Computed values

4H-SiC, yttrium substituting for silicon (Y(Si)), 4H polytype, quasi-cubic (k) Si site, charge -1, no free-carrier scattering, averaged over directions by HSE06 (partly with r2SCAN force constants) + T-matrix and Boltzmann transport (remark: the same calculation in r2SCAN missed its lab check on dopants that give free carriers; the defect's scattering is probably a little low; rough, as it's largely extrapolated to long waves; from a small supercell, whose images affect the defect strongly) => k_L (300 K, defect conc. 1e21 cm⁻³) 55.5 W/mK